Computed values

one B solute atom at a substitutional site 4.0 Å under the FM Co(0001) surface / RPBE on rescaled rev-vdW-DF2 geometries (remark: the same calculation in rev-vdW-DF2 missed its lab check on pure metals) / substitution energy ΔE$_{sub}$ (B source: BH$_{3}$ gas minus 3/2 H$_{2}$, Co sink: bulk ferromagnetic Co) 0.25 eV